Calculations on the band of the antisymmetric C-H stretch of CH3 bonded to Si (6 modes per cell) at the reacting site after the step SiMe3(NMe2) → SiMe3* + NMe2* on p(2×2)-O on Ru(0001) at a quarter monolayer in hcp hollows (1.0 nm² cell) with r2SCAN+rVV10 (remark: the product may have lower forms) yield a mean length of the stretching bonds of 1.095 Å and a Cartesian force constant between the bond's two atoms (along the bond) of 29.9 eV/Å².
Calculations on F bound to the Ti vacancy in Ti$_2$CN (I4$_1$/amd) (F next to 5 Ti and 1 C, host C displaced off the lattice sites, including the vacancy's formation, F taken from F2 gas, removed Ti referred to the pure element) with RPBE on rescaled r2SCAN geometries (remark: not checked against measurements) yield a solution energy (without zero-point energy) of 2.44 eV and a solution energy (with zero-point energy from r2SCAN) of 2.46 eV.